First-principles data

formula  symmetry  method  other spins edge below the valence band top [eV]  other spins edge above the conduction band bottom [eV]
VCl2F2  P2/c  r²SCAN+U+rVV10  1.08  0.90